DFT-LDA run on rhombohedral Sn2ZnCdO6 (R3) finished: hole mass (harmonic mean over directions) = 2.722 m_e
DFT (PBEsol) run on trigonal As2GaAlN4 (P3m1), in the In2GaAlN4 lattice finished: density of states within about 0.2 eV of the Fermi level = 0.258 states/eV per atom
DFT (r2SCAN) run on Mn2FeVO6 (P-1) finished: largest spin moment on one atom = 4.450 μB
MACE-MPA-0 (machine-learned potential) run on Fe3Ga3N4Cl4 (Imm2), +2.4% biaxial strain in the (001) plane finished: energy relative to the unstrained cell = 6.249 meV/atom, mean in-plane stress, positive in tension = 2.556 GPa
DFT (PBEsol) run on monoclinic RuTaO4 (P2_1/c), +3.6% uniaxial strain parallel to [001] finished: largest spin moment on one atom = 0.318 μB, energy relative to the unstrained cell = 10.45 meV/atom, uniaxial stress, positive in tension = 9.423 GPa
DFT (r2SCAN) run on hexagonal Zr3WTe8 (P-6m2) finished: density of states within about 0.4 eV of the Fermi level = 0.297 states/eV per atom
DFT (PBEsol) run on cubic Cd2Ge (Fm-3m) finished: bulk modulus = 57 GPa
DFT (r2SCAN) run on cubic In5CuO8 (F-43m) finished: formation energy = -1.62 eV per atom
DFT (PBEsol) run on Hf2N (P42/mnm), -1.2% biaxial strain in the (110) plane finished: volume = 14.8 Å³ per atom
DFT (r2SCAN) run on monoclinic HfSSe (Cm) finished: theoretical smallest direct gap = 1.175 eV
PET-OMAD-S (machine-learned potential) run on Ag9InAuBi (P3m1) finished: elastic constant C44 = 22.64 GPa
DFT (PBE) run on GaAl3O6 (R3) finished: formation energy = -2.71 eV per atom
DFT (PBEsol) run on rhombohedral Cd5S4Se (R3m) finished: formation energy = -0.60 eV per atom
GW (G0W0 from PBE) run on cubic SnK2Cl6 (Fm-3m) finished: theoretical band gap = 4.68 eV
DFT (r2SCAN) run on La2IrIn8 (P4/mmm), +3.6% biaxial strain in the (001) plane finished: density of states within about 0.4 eV of the Fermi level = 0.423 states/eV per atom, energy relative to the unstrained cell = 24.26 meV/atom, mean in-plane stress, positive in tension = 3.869 GPa
DFT (PBEsol) run on rhombohedral Al4NiRu (R-3m) finished: volume = 15.8 Å³ per atom